{"formula": "Sr2PbH8", "sg": "C2/m", "case": "on the lattice of Sr2SnH8", "xc": "HSE06", "theoretical bandgap [eV]": 2.08}
{"formula": "Co2PdSe4", "sg": "P1", "case": "P1 order", "xc": "PBEsol", "theoretical bandgap [eV]": 0.00}